{"formula": "a-InGaO (In:Ga = 2:1)", "case": "O atom (bonded to 3 In and 1 Ga; 3.79 Å from the defect) at interstitial H (charge -1; as a hydroxyl; nearest metals In at 2.5 Å, In at 2.7 Å, In at 2.7 Å, In at 2.7 Å and In at 2.8 Å)", "xc": "LAK on r²SCAN geometries", "remark": "such values missed their lab check; a learned potential made the glass; metals trap two of the electrons, and in HSE06 such forms are almost never as stable as charge +1; includes a lasting rearrangement of the glass", "¹⁷O quadrupole coupling constant (C_Q) [MHz]": -2.38}
{"formula": "wet-etch reaction in which aqueous F⁻ breaks the Si-Si bond of silicon modeled as a Si(SiH₃)F₂-SiH₃ cluster", "case": "2 further explicit waters, etchant at 1 mol/L, associative path", "xc": "PBE0-D3(BJ)/SMD//B3LYP-D4", "remark": "this method missed its lab check", "overall free-energy barrier ΔG‡ (25 °C, largest climb from the reactants or any earlier minimum) [kJ/mol]": 63.6, "log₁₀(k_TST/s⁻¹) per bond (25 °C, [etchant] = 1 M)": 1.7}
{"formula": "dissociation of AlH(CH₃)₂* into AlH(CH₃)* and CH₃* on the Al/Ni-terminated NiAl(110) surface precovered with 22.4 Ni atoms per nm²", "case": "0.94 nm² cell", "xc": "r²SCAN+rVV10//rev-vdW-DF2", "remark": "this method puts whole depositions too far uphill; the surface itself rearranges; may include the slab's own magnetism; the program warned about an electronic state; the layer rearranges into a higher form than its reference, and a lower one may exist; an adsorbed state may be short-lived; it may split as it lands; the layer rearranges into a lower form than its reference", "reaction energy with each species adsorbed separately [eV]": -0.19}
{"formula": "loss of one H atom from adsorbed CHCHCCH(O)CH₂CH₂CC to the Ir(100) surface, leaving CCHCCH(O)CH₂CH₂CC* and H*", "xc": "harmonic transition-state theory on rev-vdW-DF2", "remark": "this method missed its lab check on barriers", "log10 of the forward rate constant in s⁻¹ at 200 °C": 3.4, "log10 of the forward rate constant in s⁻¹ at 300 °C": 5.1, "log10 of the forward rate constant in s⁻¹ at 400 °C": 6.4, "log10 of the reverse reaction rate per site in s⁻¹ at unit coverages and 300 °C": 6.6}